Calculated properties

Task: estimate the r2SCAN meta-GGA result for PdNiO2 in R-3m (+0.5% biaxial strain in the (0001) plane).
Answer: density of states within about 0.2 eV of the Fermi level 0.590 states/eV per atom, mean Fermi velocity 3.073 10⁵ m/s, energy relative to the unstrained cell 0.552 meV/atom and mean in-plane stress, positive in tension 1.608 GPa

Task: estimate the HSE06 hybrid DFT result for orthorhombic MoW2TaP4 in #25.
Answer: density of states within about 0.2 eV of the Fermi level 0.369 states/eV per atom